Formula & Space group & Case & Functional & Remark & E_vac − EF [eV] \\
\hline
(10-10)-oriented Al2Ir surface & P-62m & 6.1 Å thick film & HISS & doubtful & 4.75 \\
Mn3Sb & - & (111)-cut slab, roughly 9 Å in thickness, outermost Mn sites occupied by Ni & r²SCAN & doubtful & 4.43 \\
PtSe2TaTe2 & Pm & free-standing 2D crystal, 1 ML & LDA & doubtful & 4.65 \\
(1 1 0)-oriented Mg3Y2 surface & P4/mmm & 7.9 Å thick film & r²SCAN & - & 3.66 \\
TaTi2SiC4 & P3m1 & (11-20) surface, 4.9 Å film & PBEsol & - & 3.97 \\
(1 1 0)-oriented HfIn4Pd5 surface & P4/mmm & 4.7 Å thick film & BEEF-vdW & - & 4.44 \\
(0001)-oriented Al4Rh3 surface & R-3m & 13.4 Å thick film & LDA & - & 4.60 \\
(1 0 0)-oriented Al4Ir3Rh surface & I4/mmm & 6.3 Å thick film & PBEsol & - & 5.04 \\
(0 0 1)-oriented Au2Ge2Sr3 surface & C2/m & 14.5 Å thick film & r²SCAN & - & 2.96 \\
CoPdGe2Si2 & R3m & (11-20) surface, 7.9 Å film & HSE06 & - & 4.94 \\
(0 1 0)-oriented Ge3Pt6Si surface & Amm2 & 5.2 Å thick film & HSE06 & - & 5.15 \\
(1 0 0)-oriented Ge2LaPtRh surface & P4/nmm & 4.3 Å thick film & HSE06 & - & 3.88 \\
AuAg4 & - & (110) film, about 9 Å thick ({210} on the underlying cubic axes), with Cu for the outermost Ag & BEEF-vdW & - & 4.58 \\
(1 1 0)-oriented GaRh2V surface & P4/mmm & 7.9 Å thick film & r²SCAN-L & - & 4.64 \\
KPtF6 & - & (11-20) film, about 7 Å thick & PBEsol & - & 8.28 \\
(11-20)-oriented AuSiY surface & P-6m2 & 8.5 Å thick film & r²SCAN & - & 3.95 \\